Within r²SCAN+rVV10, the band of the Si-O stretch of OH bonded to Si (mixed with the bend of OH bonded to Si; motion of the slab's own bonds; the higher in wavenumber of 2 such; 3 modes per cell) at the reacting site after the step O-H* + HfCp2Me2 → O-Hf(C5H5)2Me* + CH4 on α-cristobalite SiO2(101) with a single-silanol density of 4.9 nm⁻² (simulation cell of 1.6 nm²) (remark: the product may have lower forms) is found to have an average length of the stretching bonds of 1.623 Å, a bond-projected interatomic force constant in Cartesian coordinates of 27.2 eV/Å² and a share of the assigned vibration in the band of 46 %.